| Formula | Case | Functional | Remark | Mean bond length ⟨r⟩ of the stretching bonds [Å] | Axial component of the bond's Cartesian interatomic force constant [eV/Å²] | Proportion of the band due to the named motion [%] |
|---|---|---|---|---|---|---|
| alpha-cristobalite SiO2 (101) surface carrying 4.9 × 10¹⁴ single silanols/cm² | band of the antisymmetric Ru-C stretch of CH bonded to two C and Ru (one mode per cell) at the reacting site after the step O-H* + Ru(EtCp)(dmpd) → O-Ru(EtCp)* + Hdmpd (dmpd = 2,4-dimethylpentadienyl), 1.6 nm² cell | r2SCAN+rVV10 | the product may have lower forms | 2.095 | 9.5 | 51 |